formula	space group	case	theory	cell volume per atom [A^3/atom]
ScRuGe	P-62m	ε_biax = -1.2% in the (0001) plane	LDA	15.3